[ωB97M-V//r²SCAN+rVV10] SiO2(101) (α-cristobalite) with 4.9 F nm⁻², ligand transfer F* + Al(CH3)2(OCH3) → OCH3* + AlF(CH3)2, which hands OCH3 to a top Si atom (originally bonded to 3 O and 1 F), 1.63 nm² cell (remark: r2SCAN+rVV10 missed its lab check on barriers; no saddle was found): forward activation barrier starting from the adsorbed reactant = 0.90 eV, largest cumulative energy rise from any state to a later one on the reaction and desorption pathway = 0.90 eV
[DD-PBE0 on HSE06 geometries] diamond (C), defect pair of substitutional beryllium and substitutional tin, charge +1, spin 1/2, about Cs symmetry: summed spin population Σρ(Be) = 0.02 electrons, summed spin population Σρ(C) = 0.96 electrons, summed spin population Σρ(Sn) = 0.02 electrons
[PBEsol ΔSCF on r²SCAN+rVV10 geometries] bare C54-TiSi2(001), surface Ti atom (bonded to 8 Si, and to N of the adsorbate; 0.1 Å above the adsorbate-free surface's top heavy atom) beside intact adsorbed MeNH2, coverage 0.64 per nm² (remark: its lab check passed, but had no case like this; the thin slab distorts; the surface is metastable, as it has a lower form): E_B(Ti 2p3/2) − E_B(substrate Ti 2p3/2) = 0.61 eV
[rev-vdW-DF2 on r²SCAN+rVV10 geometries] a-InGaZnO4, reaction Zn-O + H2S → Zn-SH + H-O of one molecule with one Zn-O bond, at one 1.92 Å bond picked as typical, with the attacked Zn bonded to 4 O, and the leaving O to 1 Ga, 1 Zn and 1 In at angles of 110° and 113° to the bond (remark: not checked against measurements; a learned potential made the glass; other bonds change too; the search is unsure in glasses with a metal): pre-reaction complex (PRC) formation energy from the free gas molecule and the empty glass host = 3.91 eV
[DFT (PBEsol)] otherwise H-passivated (110) surface of Si, band of the As-H stretch of AsH2 bonded to Ge (one mode per cell) at the reacting site after the step AsH3(g) → AsH2* + H* (at two bonded surface atoms (bare Ge and bare Ge)), 1.3 nm² cell (remark: not checked against measurements; the product may have lower forms; rough, from few k-points): per-cell infrared absorption intensity summed over x and y in the surface plane = 26 km/mol
[rev-vdW-DF2] one substitutional Nb in the first layer of Ni(111) in its ferromagnetic state (remark: this method missed its lab check on pure metals): formation energy of substitutional Nb on the Ni site, referenced to solid Nb and ferromagnetic solid Ni = -0.66 eV, energy of segregation from the corresponding site 4.0 Å deep to this site (negative if favorable) = 0.08 eV
[DFT (r2SCAN)] a Ga vacancy near the interface of HfO2 on GaAs(110), 7.1 Å into the GaAs from interface 2, the lower (110) face of GaAs against HfO2, at a site bonded to 4 As (remark: one site in one model; the same calculation in HSE06 missed its lab check): disproportionation energy U_eff for 2 D^q → D^(q+1) + D^(q−1), q = -2 = 0.34 eV
[LAK on r²SCAN geometries] amorphous In-Zn-O with In:Zn = 1:2, Zn atom (bonded to 4 O; 3.41 Å from the defect) at an O vacancy (charge +2; the missing O was bonded to 2 In and 2 Zn; nearest metals In at 2.2 Å, Zn at 2.2 Å, In at 2.3 Å, Zn at 2.8 Å and Zn at 3.4 Å) (remark: such values missed their lab check; a learned potential made the glass): ⁶⁷Zn NQCC (C_Q) = 12.1 MHz
[DFT (r2SCAN)] amorphous Ga-Zn-O with Ga:Zn = 2:1, O atom (bonded to 3 Ga; 3.09 Å from the defect) at interstitial H (charge +1; as a hydroxyl; nearest metals Ga at 2.4 Å, Zn at 2.5 Å, Ga at 2.6 Å, Ga at 3.0 Å and Ga at 3.1 Å) (remark: not checked against measurements; a learned potential made the glass; without the cell's charged background, about 0.2 eV higher per unit of positive charge; with the core hole its sign may differ): O 1s BE shift (initial state only) vs. mean O BE of the defect-free film = 0.41 eV, initial-state contribution to the O 1s binding energy shift, referenced to the same atom with no defect present = -0.01 eV
[rev-vdW-DF2//r²SCAN+rVV10] SnF4(001), reaction Sn(CH3COO)4* → Sn vacancy + Sn(CH3COO)4(g) at a top Sn atom (originally bonded to 6 F), 1.65 nm² cell (remark: not checked against measurements): etch product desorption energy = 3.18 eV
[r²SCAN+rVV10] (-111) surface of HfF4, reaction Hf* + 4 F* + 4 C2H6(g) → Hf vacancy + Hf(C2H5)4(g) + 4 HF(g) at a top Hf atom (originally bonded to 6 F), 1.78 nm² cell (remark: this method missed its lab check on which materials etch): overall reaction energy per removed atom = 13.11 eV
[HSE06 on r²SCAN geometries] heavily magnesium-doped 3C-SiC (F-43m, doping concentration 1.5×10²¹ cm⁻³, 3.12% C-site substitution), periodic array of neutral dopants, at the undoped r2SCAN lattice, site symmetry 3m, no spin-orbit coupling (remark: not checked against measurements; another form is close in energy, and other methods may prefer it): shift caused by doping in the lowest of the levels split from the top of the valence band = -0.182 eV, spectral weight w of the lowest-lying state split from the VB edge = 79 %, doping-induced shift of the second-lowest VBM-derived level = 1.629 eV, spectral weight in the next-to-lowest level arising from valence band edge splitting = 10 %
[rev-vdW-DF2] SiH4 adsorbed on the Co/Si-terminated (100) surface of CoSi precovered with 1.3 iPr-amd per nm², 1.56 nm² cell, iPr-amd: N,N'-diisopropylacetamidinate (remark: it may split as it lands): nearest-neighbour Si_ads–Co_surf distance = 2.29 Å, nearest-neighbour H_ads–Co_surf distance = 1.51 Å, longest Si–H bond in the adsorbed species = 1.87 Å
[ωB97M-V/C-PCM//B3LYP-D4] neutral hydrolysis of the Zr–N bond of Zr(OH)3-NHZr(OH)3 (a model cluster for the oxidized zirconium nitride surface) in water, 3 further explicit waters, in pure water, hydrolysis (remark: this method missed its lab check; includes the metal's uptake of water; the metal may hold too few waters; forms with a further bridge, which can be much lower, were left out): Gibbs free energy of the reactant complex relative to the separated reactants at 25 °C = -210.7 kJ mol⁻¹
[DFT (PBEsol)] a single H adatom on Re(0001) (remark: the same calculation in r2SCAN+rVV10 missed its lab check on barriers): adatom migration barrier for hopping in the most favorable direction = 0.209 eV
[HSE06 on r²SCAN geometries] amorphous Ga-Zn-O with Ga:Zn = 1:1, H atom (neighbours Zn at 1.66 Å (which has 4 O), Ga at 1.76 Å (4 O); nearest O at 2.41 and 2.41 Å) at interstitial H (charge -1; as H on metal; nearest metals Zn at 1.7 Å, Ga at 1.8 Å, Zn at 2.6 Å, Ga at 2.7 Å and Zn at 2.7 Å) (remark: such values missed their lab check, which had only other elements; a learned potential made the glass; usually not the lowest form at this charge; the sign means little, as η is near 1): C_Q (e²qQ/h) of ²H = 0.046 MHz, EFG asymmetry parameter η = 0.95
[DD-PBE0 on HSE06 geometries] wurtzite AlN, titanium-on-aluminum substitution, charge 0, spin 1/2, about Cs symmetry, nucleus: N with 3 Al at 1.87 to 1.88 Å and 1 Ti at 2.06 Å, 2.06 Å from the atom with the most spin: ¹⁴N Fermi contact hyperfine constant = -3.03 MHz, ¹⁴N anisotropic hyperfine constant b (A∥ = a + 2b) = 1.17 MHz, ¹⁴N quadrupole coupling constant e²qQ/h = 0.38 MHz, local spin population from Voronoi analysis = 0.026 electrons
[hybrid DFT (HSE06)] hexagonal La2O3, defect pair of an aluminum-on-lanthanum substitution and an oxygen vacancy, charge -1, spin 1/2, on the O site with 4 La at a mean 2.39 Å, about Cs symmetry, nucleus: La with 7 O at 2.37 to 2.81 Å, 3.91 Å from the atom with the most spin (remark: hardly checked against measurements for such a metal; the orbital term is left out, and may be large; the isotropic part lacks core polarization): smallest-magnitude principal value of the HFC tensor A(¹³⁹La) = -2.71 MHz, middle eigenvalue of the ¹³⁹La hyperfine interaction tensor (ordered by absolute value) = -9.73 MHz, lanthanum-139 principal hyperfine constant A_zz (largest in magnitude) = -10.9 MHz
[rev-vdW-DF2] SiH3N(CH3)2* splitting into N(CH3)2* and SiH3* on the (112) facet of tetragonal MoSi2, Si-terminated, with 19.4 Mo per nm² preadsorbed, 1.24 nm² cell (remark: this method missed its lab check on clean surfaces' barriers; the barrier may be too high, as the path starts above the reactants' lowest state; the surface itself rearranges; the layer rearranges into a higher form than its reference, and a lower one may exist): E_a,app (from the gas-phase reactant) = -2.44 eV
[ωB97X-D3(BJ)] homogeneous gas-phase step Sb(N(CH3)2)3 + O ⟶ OH + Sb(CH3NCH2)(N(CH3)2)2: change in entropy from reactants to products at 298 K and 1 bar = 37.5 J/(mol K), zero-point energy difference (products minus reactants) = -14.6 kJ mol⁻¹
[PBEsol on r²SCAN+rVV10 geometries] free-standing (112) slab of tetragonal (P42/nmc) ZrO2 with 8 cation layers, indexed on a 3.6 × 3.6 × 5.2 Å cell, with 1 × (O replaced by NH) on each face per 37 Å² cell (remark: not checked against measurements; the bare film is only metastable): energy of reaction of the bare film with NH3 to release H2O, per O replaced by NH (exothermic if negative) = 0.774 eV
[DFT (PBEsol)] Ru(0001) with no preadsorbed species, band of the up-and-down vibration of H bonded to three Ru (one mode per cell) at the reacting site before the step Et* + H* → C2H6 (earlier: C2H6 dissociates at a bond to H), 1.0 nm² cell (remark: not checked against measurements): IR intensity per cell with the field normal to the surface = 0.1 km/mol
[r²SCAN+rVV10] Br-covered Rh(100) at a coverage of 3.5 Br atoms/nm², starting from the clean surface, 1.15 nm² cell (remark: its electronic state is in doubt; this method missed its lab check on level shifts): work function Φ = 4.69 eV, change in work function from the unmodified surface = -0.52 eV
[HSE06 on r²SCAN geometries] amorphous In-Zn-O with In:Zn = 5:1, O atom (bonded to 3 In and 1 Zn; 2.78 Å from the defect) at an O vacancy holding one H (charge -1; as H on metal; the missing O was bonded to 3 In; nearest metals In at 1.7 Å, In at 2.0 Å, In at 2.3 Å, In at 2.9 Å and Zn at 3.4 Å) (remark: such values missed their lab check; a learned potential made the glass; the structure isn't a minimum in HSE06; it may ionize in a larger cell; metals trap two of the electrons, and in HSE06 such forms are almost never as stable as charge +1): NQCC C_Q for ¹⁷O = 1.74 MHz